Calculated properties

[r2SCAN] Sr2AlO4 (space group I4/mmm): cell length a = 3.785 angstrom, c = 12.52 angstrom, calculated density = 4.927 g cm⁻³, mean NN distance = 2.086 angstrom, separation of the closest pair of atoms = 1.893 angstrom
[PBEsol] Ho2CF2 (space group P-3m1, No. 164), (11-20) surface, slab thickness = 7.2 Å: largest local magnetic moment (spin contribution) = 3.773 Bohr magnetons
[r2SCAN] K2P3 (space group Fddd, No. 70), neutral potassium self-interstitial (K_{i}), supercell of 40 atoms: maximum host-atom displacement = 0.514 angstrom
[r2SCAN] ThIn2PbTe4 (space group P2/m, No. 10), indium-site zinc (ZnIn) (site 1 of 2), substituted fraction x = 1/8: substitutional energy = 1.36 eV
[r2SCAN] Ba2AgGa4Ge3 (space group P-4m2, No. 115), neutral gallium antisite on the germanium site (GaGe) (5-fold site), 30 atoms per supercell, pure elements as reference: E_form = -0.25 eV
[PBEsol] Sr2MnSi2O7 (space group P-42_1m, No. 113), neutral copper at an interstitial site (Cu_{i}), supercell of 48 atoms: M_tot per cell = 19 Bohr magnetons, largest local magnetic moment (spin contribution) = 4.039 Bohr magnetons
[LDA] TaFeB4 (space group P6/mmm, No. 191), (11-20) surface, slab thickness = 9.3 Å: E_vac − EF = 5.16 eV
[HISS] In4ClI3 (space group Cmmm, No. 65), chlorine-site bromine (BrCl), substituted fraction x = 1/4: calculated widest DOS gap near the Fermi level EF = 1.671 eV, calculated energy gap between occupied and unoccupied states = 1.671 eV
[r2SCAN] MoIr3Al2 (space group P4/mmm, No. 123): enthalpy of formation = -0.78 eV atom⁻¹
[r2SCAN+SOC] MoSi2-type Ti2Pd (space group I4/mmm), (101) surface, 14.7 Å film: E_vac − EF = 3.24 eV
[HSE06] FeHgO (space group C2/m, No. 12) (remark: doubtful: it includes the strain energy of another functional's geometry): enthalpy of formation = -0.59 eV atom⁻¹
[MACE-MPA-0 (machine-learned potential)] KFeAs (space group P4/nmm, No. 129): lowest optical phonon frequency at Γ (imaginary shown as negative) = 77.39 1/cm
[PBEsol] In8Sn3 (space group C2/m, No. 12), (100) surface, slab thickness = 10.2 Å: surface energy γ = 0.47 J/m2
[mBEEF] In4GaAl2As7 (space group P1, No. 1), neutral aluminum antisite on the arsenic site (AlAs) (site 7 of 7), supercell of 28 atoms (remark: doubtful: the moment doesn't fit the electron count, so bands are partly filled on this k-mesh): M_tot per cell = 0.558 Bohr magnetons, largest local magnetic moment (spin contribution) = 0.073 Bohr magnetons
[r2SCAN+rVV10] Pt4NiAl5 (space group Cmmm, No. 65): cell volume per atom = 13.8 Å3/atom
[HSE03] TiV3 (space group Fm-3m), neutral Ti vacancy, 32-atom cell: density of electronic states g(E) within roughly 0.4 eV on either side of the Fermi level = 1.315 states/eV per atom
[r2SCAN] Ba2Cd (space group I4/mmm, No. 139), (110) surface, slab thickness = 14.8 Å: mean NN distance = 3.550 angstrom, slab thickness between the outermost nuclei = 12.10 angstrom, separation of the closest pair of atoms = 3.507 angstrom
[r2SCAN+D3(BJ)-ATM] Ba3HfSn2O9 (space group P-3m1), Bi substituting for Sn, 25% Bi (remark: doubtful): M_tot per cell = 0.440 Bohr magnetons, largest local magnetic moment (spin contribution) = 0.077 Bohr magnetons
[SevenNet-0 (machine-learned potential)] ZrRh5Al4 (space group P4/mmm): GH = 46.75 GPa, Hill Young's modulus EH = 130.0 GPa, elastic constant C11 = 256.8 GPa, elastic constant C12 = 174.4 GPa, elastic constant C13 = 167.8 GPa, elastic constant C33 = 243.1 GPa
[PBEsol] InAl5 (space group P4/mmm, No. 123), (110) surface, slab thickness = 6.3 Å: calculated electronic band gap = 0.00 eV
[PET-OMat-S (machine-learned potential)] CoB (space group Pnma, No. 62), (110) surface, slab thickness = 3.9 Å: surface energy γ = 2.51 J/m2
[r2SCAN] Ga2BiSbO8 (space group Cmmm, No. 65), neutral gallium antisite on the bismuth site (GaBi), 48 atoms per supercell, pure elements as reference (remark: doubtful): E_form = 0.40 eV
[AM05] TiNi3 (space group I4/mmm), (100) surface, 7.1 Å film (remark: doubtful: it includes the strain energy of another functional's geometry): surface energy γ = 3.01 J/m2
[r2SCAN+SOC] In6Se3S5 (space group R3m): density of electronic states g(E) within roughly 0.4 eV on either side of the Fermi level = 0.323 states/eV per atom
[r2SCAN] LaNi9In2 (space group P4/mbm, No. 127), (100) surface, slab thickness = 8.2 Å: E_vac − EF = 4.45 eV
[HSE06] Co3AuSb12 (space group R-3, No. 148), neutral gold antisite on the antimony site (AuSb) (next to 2 Co), supercell of 32 atoms: density of electronic states g(E) within roughly 0.4 eV on either side of the Fermi level = 0.231 states/eV per atom
[r2SCAN] Sr2NiCu (space group R3m, No. 160): calculated electronic band gap = 0.00 eV
[r2SCAN+D3(BJ)] HfSnS2Se2 (space group C2/m, No. 12), sulfur-site chlorine (ClS) (next to 3 Sn), substituted fraction x = 1/8: calculated widest DOS gap near the Fermi level EF = 0.727 eV, calculated energy gap between occupied and unoccupied states = 0.000 eV
[HSE06] Ca2AuO2Br (space group R-3m, No. 166), (11-20) surface, slab thickness = 7.5 Å: CBM depth below vacuum = 1.53 eV
[HSE06] Fr2ZnTe2 (space group C2/c), neutral Zn vacancy, 30-atom cell: mean outward relaxation of the nearest neighbours around the defect = 0.017 angstrom, maximum host-atom displacement = 0.266 angstrom
[SevenNet-0 (machine-learned potential)] MgInAl (space group P4/nmm) (remark: doubtful: it relaxed to a cell whose proportions differ from the given one's by over 8%): enthalpy of formation = -0.01 eV atom⁻¹
[r2SCAN+D3(BJ)-ATM] VBr2I (space group Cmcm, No. 63) (remark: doubtful: the cells may differ in a second way, such as a distortion that only some of them made, so their differences needn't come from the stated change): density of electronic states g(E) within roughly 0.4 eV on either side of the Fermi level = 0.403 states/eV per atom, spin polarization around the Fermi energy = 98.83 %